Computed values

| Crystal | Symmetry | Theory | Volume [Å³/atom] |
|---|---|---|---|
| Ba₄CuAu₂ | C2/m, No. 12 | HISS | 41 |
| TaFePt2 | I4/mmm | MACE-MPA-0 (machine-learned potential) | 15 |
| La₂Ni₃Pd₂Au₂ | Fmm2, No. 42 | MACE-MPA-0 (machine-learned potential) | 18 |
| Cs₂NaLaBr₄Cl₂ | I4/mmm, No. 139 | r²SCAN | 37 |
| HfZr₅In₈ | Cmmm, No. 65 | r²SCAN | 24 |
| FePd₄ | I4/m, No. 87 | MACE-MPA-0 (machine-learned potential) | 15 |
| ScIn5Sb2Te4 | P1 | PBEsol | 28 |
| V2Co3Pt | Cmmm | r²SCAN | 12 |